Simulation summary

DFT-r2SCAN run on Y3(BO3)S3 (P-1, #2) finished: distance to the next valence band = 0.20 eV
r2SCAN+rVV10 run on Rb3Rh2Br9 (P63/mmc, #194) finished: distance to the next valence band = 0.00 eV
r2SCAN+rVV10 run on K2CeMgS4 (P2/m, #10) finished: distance to the next valence band = 0.05 eV
r2SCAN+rVV10 run on C14H9F5N2O2 (P21) finished: distance to the next valence band = 0.00 eV
r2SCAN+rVV10 run on Cs3RhO3 (Cmcm) finished: distance to the next valence band = 0.00 eV
DFT-r2SCAN run on Rb3CuO3 (P-1, #2) finished: distance to the next valence band = 0.02 eV
DFT-r2SCAN run on Ba2NdNbO6 (Fm-3m, #225) finished: distance to the next valence band = 0.00 eV
r2SCAN+rVV10 run on C6H4N2O7 (P21, #4) finished: distance to the next valence band = 0.00 eV
r2SCAN+rVV10 run on C12H16ClN (P21, #4) finished: distance to the next valence band = 0.14 eV
r2SCAN+rVV10 run on C6H8O3 (P21/c, #14) finished: distance to the next valence band = 0.00 eV
DFT-r2SCAN run on YbAlAsO (Pmc21, #26) finished: distance to the next valence band = 0.00 eV
r2SCAN+rVV10 run on K3Er2YS6 (C2/m) finished: distance to the next valence band = 0.00 eV
r2SCAN+rVV10 run on KNdGeS4 (P21, #4) finished: distance to the next valence band = 0.12 eV
r2SCAN+rVV10 run on Ba2CuAgAs2 (P-6m2, #187) finished: distance to the next valence band = 0.00 eV
r2SCAN+rVV10 run on PbS2 (Pa-3, #205) finished: distance to the next valence band = 0.00 eV
r2SCAN+rVV10 run on C7H9AuCl2N (C2/m) finished: distance to the next valence band = 0.04 eV
DFT-r2SCAN run on NaCuMgS2 (P2/c, #13) finished: distance to the next valence band = 0.02 eV
DFT-r2SCAN run on LiYSc4S8 (R3m, #160) finished: distance to the next valence band = 0.00 eV
r2SCAN+rVV10 run on K4Y3InS8 (R-3m, #166) finished: distance to the next valence band = 0.00 eV
r2SCAN+rVV10 run on In3PTe3 (Pmn21, #31) finished: distance to the next valence band = 0.01 eV
DFT-r2SCAN run on α-Y2Si2O7 (P-1, #2) finished: distance to the next valence band = 0.06 eV
r2SCAN+rVV10 run on K2BaCd2Te4 (C2/m, #12) finished: distance to the next valence band = 0.20 eV
DFT-r2SCAN run on SrZn2Ti2O7 (Imm2, #44) finished: distance to the next valence band = 0.52 eV
DFT-r2SCAN run on Zr3GeO8 (I-42m, #121) finished: distance to the next valence band = 0.00 eV